According to rev-vdW-DF2, CF2 adsorbed on TiN(111) terminated by a complete O layer on the sites of the next N layer (coverage 1.08 × 10¹⁴ cm⁻², molecular state) (remark: an idealized termination) has a shortest bond from adsorbate C to surface Ti of 2.13 Å. According to rev-vdW-DF2, the CH3NC–TiSi2(131) adsorption system (Strukturbericht C54 substrate, Si/Ti termination, Miller indices in the a < b < c setting) has a shortest bond from adsorbate C to surface Ti of 2.00 Å, a shortest bond from adsorbate C to surface Si of 2.05 Å, a shortest bond from adsorbate N to surface Ti of 2.00 Å, a longest C-N bond length within the adsorbate of 1.45 Å and a longest C-H bond length within the adsorbate of 1.11 Å.